DFT results

rhombohedral Ni$_2$ZrSnO$_6$ (space group R3, rhombohedral), spins alternating (0001) planes by PBEsol+SOC (remark: doubtful: it includes the strain energy of another functional's geometry) -> E − E(FM start) -63.19 meV per Ni atom
orthorhombic carbon ditelluride (space group Cmce, orthorhombic) by rVV10 (remark: without LO-TO splitting) -> maximum zone-center phonon frequency (no LO-TO splitting) 1032 cm⁻¹
rhombohedral BeMg$_3$S$_2$Se$_2$ (space group R3m, rhombohedral) by DFT-PBEsol -> m$_e$* 0.22 m0
C7H4BrNS (space group P21, no. 4), under 4.5 GPa by rVV10 -> m$_e$* 1.35 m0